1. Hf$_{3}$Zr$_{3}$CN$_{5}$ [Pmm2, #25], arsenic substituting for nitrogen (site 3 of 5), 1 of 10 replaced: HSE06 hybrid DFT density of states within about 0.4 eV of the Fermi level 0.237 states/eV per atom
2. Cr$_{3}$Sn [Pm$\bar{3}$n, #223]: HSE06 hybrid DFT density of states within about 0.4 eV of the Fermi level 0.623 states/eV per atom
3. GaAl$_{3}$N$_{2}$Sb$_{2}$ [Cmm2, #35], selenium substituting for antimony, 1 of 8 replaced: DFT-LDA density of states within about 0.4 eV of the Fermi level 0.227 states/eV per atom
4. Sn$_{7}$Ge$_{4}$Si [P3m1, #156], neutral germanium vacancy (site 2 of 4), 36-atom simulation cell: optB86b-vdW density of states within about 0.4 eV of the Fermi level 0.249 states/eV per atom
5. ZrNbCN [P3m1], Hf substituting for Zr (site 3 of 3), 16.7% Hf: DFT-LDA density of states within about 0.4 eV of the Fermi level 0.291 states/eV per atom
6. CoTeBr [Pmmn]: rVV10 density of states within about 0.4 eV of the Fermi level 0.836 states/eV per atom, spin polarisation near the Fermi level -4.78 %, largest spin moment on one atom 0.093 μB
7. Sr$_{2}$Pt$_{4}$Zn$_{3}$Al [P$\bar{4}$m2, #115], copper substituting for platinum (site 2 of 3), doped with 12.5% copper: r2SCAN meta-GGA density of states within about 0.4 eV of the Fermi level 0.371 states/eV per atom
8. ordered Zr$_{2.5}$Ti$_{0.5}$Zn$_{2}$ [P4/mmm, #123], neutral zinc vacancy (site 1 of 2), 40-atom simulation cell: HSE06 hybrid DFT density of states within about 0.4 eV of the Fermi level 0.656 states/eV per atom
9. Zr$_{3}$Ti$_{3}$GaSb$_{2}$ [P$\bar{6}$2m, #189], lead substituting for antimony, 1 of 6 replaced: DFT (PBEsol) density of states within about 0.4 eV of the Fermi level 0.633 states/eV per atom
10. YSc$_{2}$Zn [P4/mmm, #123], neutral zinc vacancy, 32-atom simulation cell: DFT-LDA density of states within about 0.4 eV of the Fermi level 1.414 states/eV per atom
11. MgScPt [Pnma, #62]: HISS density of states within about 0.4 eV of the Fermi level 0.421 states/eV per atom
12. AuAg$_{2}$Sn [I$\bar{4}$m2, #119], platinum substituting for silver (site 1 of 2), 1 of 16 replaced: r2SCAN meta-GGA density of states within about 0.4 eV of the Fermi level 0.222 states/eV per atom
13. CuBi$_{4}$Te$_{7}$ [P$\bar{3}$m1, #164], germanium substituting for bismuth (site 2 of 2), 1 of 12 replaced: DFT-LDA density of states within about 0.4 eV of the Fermi level 0.474 states/eV per atom
14. ScIn$_{2}$S$_{4}$ [Imma, #74]: AM05 density of states within about 0.4 eV of the Fermi level 0.395 states/eV per atom
15. Ga4AlBN4Sb2 [Cm]: AM05 density of states within about 0.4 eV of the Fermi level 0.167 states/eV per atom
16. Pd$_{8}$SbP$_{2}$ [C2/m, #12], silver substituting for palladium (site 3 of 3), doped with 6.25% silver: r2SCAN meta-GGA density of states within about 0.4 eV of the Fermi level 0.360 states/eV per atom
17. Cu$_{2}$ZnO$_{4}$ [R3m, #160], gold substituting for zinc (6-fold site), 1 of 4 replaced: SOGGA density of states within about 0.4 eV of the Fermi level 0.862 states/eV per atom
18. Fe$_{5}$Co [P4/mmm, #123], neutral iron antisite on the cobalt site, 24-atom simulation cell: SCAN+rVV10 density of states within about 0.4 eV of the Fermi level 0.705 states/eV per atom, spin polarisation near the Fermi level -24.42 %, net spin moment of the cell 58.93 μB, largest spin moment on one atom 2.667 μB
19. Ta$_{2}$MoSi$_{2}$C$_{5}$ [P3m1, #156], niobium substituting for tantalum (site 1 of 2), doped with 25% niobium: HSE06 hybrid DFT density of states within about 0.4 eV of the Fermi level 0.328 states/eV per atom
20. Pd13Ni2 [P-1], neutral Pd-on-Ni antisite, 30-atom cell: r2SCAN meta-GGA density of states within about 0.4 eV of the Fermi level 1.175 states/eV per atom, spin polarisation near the Fermi level -37.81 %, net spin moment of the cell 13.18 μB, largest spin moment on one atom 1.262 μB
21. Nb$_{2}$Co$_{3}$Cu [R$\bar{3}$m, #166], neutral cobalt antisite on the niobium site, 24-atom simulation cell: r2SCAN+rVV10 (remark: doubtful: the cells may be in different spin or electronic states, so their differences needn't come from the stated change) density of states within about 0.4 eV of the Fermi level 0.911 states/eV per atom, net spin moment of the cell 22.76 μB
22. Zr$_{6}$CuBi$_{2}$ [P$\bar{6}$2m, #189]: HSE12s+SOC density of states within about 0.4 eV of the Fermi level 0.639 states/eV per atom
23. Rh$_{3}$Ni [I4/mmm, #139]: DFT (PBEsol) density of states within about 0.4 eV of the Fermi level 1.515 states/eV per atom, largest spin moment on one atom 0.000 μB
24. β-WB [Cmcm], Re substituting for W, 1 in 14: GAM density of states within about 0.4 eV of the Fermi level 0.394 states/eV per atom